When an S atom (in C2H5S; bonded to C, and to 2 Zn of the surface) of the adsorbed product of the step OH* + EtSH → SEt* + H2O on hydroxylated (0001) surface of wurtzite ZnO with 5.6 bridging OH groups per nm² (at a coverage of 0.92/nm²) is calculated with r2SCAN on r2SCAN+rVV10 geometries (remark: the slab has an unscreened polarization field; the product may have lower forms), the Bader charge of S (ground state) is -0.54 e, the Bader charge of S (with the core hole, counting its charge) is -0.32 e and the adsorbate's gain of Bader electrons with the core hole (which overstates the charge transfer) is 0.37.
When gaseous GaH2(NMe3)⁺ (singlet, cation of: dihydrido(trimethylamine)gallium) is calculated with ωB97X-D3(BJ), the Hirshfeld charge on the Ga atom is 0.60 e, the Hirshfeld charge on each lone H on the central Ga is -0.07 e and the Hirshfeld charge on the trimethylamine ligand is 0.53 e.
When Mo_Hf in monoclinic HfO₂ (No. 14) (charge +1, spin 1/2, about C1 symmetry, nucleus: O with 1 Mo at 1.93 Å and 2 Hf at 2.13 to 2.21 Å, 1.93 Å from the atom with the most spin) is calculated with DFT-HSE06, the principal ¹⁷O hyperfine value (smallest in size) is 6.01 MHz, the principal ¹⁷O hyperfine value (middle in size) is 8.39 MHz, the principal ¹⁷O hyperfine value (largest in size) is -13.6 MHz and the core-polarization part of the isotropic ¹⁷O hyperfine coupling is 2.63 MHz.
We ran CCSD(T)//ωB97X-D3(BJ) on the gas-phase dissociative ionization e⁻ + SbFCl2 → SbFCl⁺ + Cl + 2 e⁻ (remark: not checked against measurements) and found that its thermochemical threshold energy at 0 K is 11.89 eV.
We ran rev-vdW-DF2 on r2SCAN+rVV10 geometries on one Kr atom in amorphous Si4O5N2 (at one cell's bottleneck, in a ring of 8 Si, 4 N and 4 O atoms, centred 1.77 Å from the nearest atom of the undisturbed glass, closest contact Kr to O 2.53 Å) (remark: not checked against measurements; a learned potential made the glass) and found that its barrier to permeation (highest point of the easiest path through the glass, relative to the free gas) is 3.97 eV and its barrier to diffusion (highest point of the easiest path through the glass, relative to the lowest site) is 3.70 eV.
When an O atom (bonded to 1 In and 3 Zn; 3.93 Å from the defect) at an O vacancy (charge 0; the missing O was bonded to 2 In, 1 Ga and 1 Zn; nearest metals Zn at 1.8 Å, In at 1.9 Å, In at 2.7 Å, Ga at 3.3 Å and Ga at 3.5 Å) in melt-quenched amorphous InGaZnO₄ (quench rate 270 K/ps) is calculated with DFT-r2SCAN (remark: such values missed their lab check; a learned potential made the glass; includes a lasting rearrangement of the glass), the quadrupole coupling C_Q of ¹⁷O is -2.60 MHz and the field-gradient asymmetry η is 0.64.
When Cr_Si in β-Si₃N₄ (charge -1, spin 3/2, about Cs symmetry, nucleus: N with 2 Si at 1.68 Å and 1 Cr at 1.89 Å, 1.89 Å from the atom with the most spin) is calculated with r2SCAN on HSE06 geometries, the quadrupole coupling eQVzz/h of ¹⁴N is -1.83 MHz and the net spin on the atom (in its Voronoi cell) is 0.038 electrons.
When the gas-phase reaction Sc(iPr)3 → ScH(iPr)2 + propene is calculated with PBE0-D3(BJ) (remark: not checked against measurements), the reaction enthalpy at 298 K is 108.7 kJ/mol and the reaction entropy at 298 K and 1 bar is 158 J/(mol K).
When BF3 adsorbed on 4H-SiC(0001), with one H on each top Si atom (coverage 1.02 per nm², intact) is calculated with rev-vdW-DF2//r2SCAN+rVV10 (remark: not checked against measurements), the adsorption energy (negative if bound) is -0.15 eV.
When O adatom layer on the (211) face of iridium (cell cross-section 1.09 nm^2) is calculated with optB88-vdW//rev-vdW-DF2 (remark: the surface itself rearranges), the mean formation energy per adsorbate (18.3 per nm², against O2(g)) is -1.29 eV.
When the polar Pca2₁ phase of Hf₀.₅Zr₀.₅O₂ with 3.12 cat.% Mg and compensating vacancies on 1.56% of O sites (Zr₁₆Hf₁₅MgO₆₃ SQS supercell, one configuration, matched to the polar phase's (111) plane at +3% biaxial strain, own lowest-energy orientation) is calculated with DFT-PBEsol (remark: not checked against measurements), the computed band gap (counting any defect levels) is 3.68 eV.
When Siᵢ in rhombohedral lead zirconium titanium oxide (Pb₂ZrTiO₆) (No. 160) is calculated with r2SCAN with HSE06 band edges (remark: a lower state may be missing; such peaks were too low in GaN), the emission peak if radiative (hole capture at charge +2) is 1.01 eV.
We ran DFT-r2SCAN on V-doped polar orthorhombic (Pca2_1) ZrO₂ with V on 12.5% of the cation sites and compensating vacancies on 3.12% of the cation sites (fully relaxed, one Zr₂₇V₄O₆₄ special quasirandom structure (SQS), single-domain, x_1 along the long axis and x_3 along P, with P referenced to fluorite) (remark: not checked against measurements) and found that its elastic constant C44 is 64 GPa, its elastic constant C55 is 45 GPa and its elastic constant C66 is 71 GPa.
We ran CCSD(T)//ωB97X-D3(BJ) on dissociative electron attachment to gas-phase SbOF yielding SbF⁻ + O (remark: not checked against measurements) and found that its thermochemical threshold energy at 0 K is 3.51 eV.
We ran optB88-vdW//rev-vdW-DF2 on the splitting of surface-bound MoBr into adsorbed molybdenum and bromine atoms on Si-terminated Mo₅Si₃(110) (remark: this method puts whole depositions too far uphill) and found that its reaction energy (each species adsorbed separately) is 0.50 eV.
We ran harmonic transition-state theory on RPBE//rev-vdW-DF2 on *NH₂ + *O → *NH + *OH on Ru(10-15) and found that its log10 of the forward rate constant in s⁻¹ (200 °C, per site at unit coverages) is -4.3, its log10 of the forward rate constant in s⁻¹ (300 °C, per site at unit coverages) is -1.4, its log10 of the forward rate constant in s⁻¹ (400 °C, per site at unit coverages) is 0.7 and its log10 of the backward rate constant in s⁻¹ (300 °C, per site at unit coverages) is 2.1.
We ran ωB97M-V/SMD//B3LYP-D4 with no outer waters on [Sn(OH)₂(H₂O)₄]2+ (solvent: water) (geometry: octahedral, multiplicity: 1) and found that its intrinsic atomic orbital charge on Sn is 2.05 e, its mean intrinsic atomic orbital charge per hydroxide ligand is -0.49 e, its mean intrinsic atomic orbital charge per water ligand is 0.23 e and its intrinsic atomic orbital charge on the most positive H is 0.460 e.
We ran r2SCAN+rVV10//rev-vdW-DF2 on an adlayer of NH2 on Pt(111) (1.29 nm² cell) (remark: the surface itself rearranges; at best metastable in rev-vdW-DF2) and found that its mean formation energy per adsorbate (14.0 per nm², against NH3(g) and H2(g)) is 0.59 eV.
We ran HSE06 + transition-state theory with a kT/h prefactor on an N dangling bond (backed by three Ga) near the interface of Si₃N₄ on the polar faces of GaN (0.8 Å into the GaN from interface 2, the N face, (000-1), of GaN against Si3N4, total charge +1, reaction: N-H + H on an anion → bare N + H2) (remark: one path at one site in one model; more than one step, with one saddle converged; a lower spin state wasn't relaxed; not checked against measurements) and found that its log10 of the zero-point-corrected forward rate per second (at 125 °C) is -59.4 and its log10 of the zero-point-corrected forward rate per second (at 400 °C) is -29.6.
We ran ωB97X-D3(BJ) on the transition state of the gas-phase silylation Ru(acac)2(CO)2 + Si2H6 → Ru(SiH3)(acac)(CO)2 + SiH3OC(CH3)(CHC(CH3)(O)) (singlet path; acac: acetylacetonate) and found that its Si-O distance (forming bond) is 2.56 Å and its Si-O Mayer bond order (forming bond) is 0.04.
When gaseous Mo(PMe3)2 (name: bis(trimethylphosphine)molybdenum) is calculated with r2SCAN-D4//ωB97X-D3(BJ), the electronic energy of the triplet relative to the quintet is 0.03 eV.
We ran DFT-r2SCAN on CsCl-type NiAl(110) surface with an annealed, randomly deposited N coverage of 6.5 nm⁻² (arithmetic mean, n = 2 samples, simulation cell 93 Å² in area) (remark: not checked against measurements; some of the deposited atoms didn't stay) and found that its fraction of reflected electrons that keep their in-plane wavevector is 0.32 and its fraction of electrons reflected into another band is 0.12.
We ran B3LYP-D4/C-PCM with 12 explicit outer waters on [Co(C₃H₄N₂)₂(H₂O)₄]2+ (solvent: water) (octahedral, quartet, ligand bound by 2 ring N, protonated at ring N ×2; ligand, in any protonation state: pyrazole) and found that its mean bond length from Co to the ligand's ring N is 2.104 Å, its mean bond length from Co to water is 2.151 Å, its number of hydrogen bonds donated to the outer waters is 8 and its number of hydrogen bonds accepted from the outer waters is 1.
We ran r2SCAN molecular dynamics on the recoil ejection of Si(CH3) from the surface of Si(111), with one CH3 on each top Si atom (single 8.971 eV recoil event, entire Si(CH₃) fragment knocked perpendicularly away from the surface, initially held by 3 Si–Si bonds with its Si atom 2.30 Å lower than the highest atom, lateral cell area 1.15 nm², 0 K) and found that its kinetic energy of the Si(CH3) along the normal (at 120.76 fs) is 0.60 eV and its kinetic energy of the Si(CH3) along the normal (at 152.26 fs) is 0.58 eV.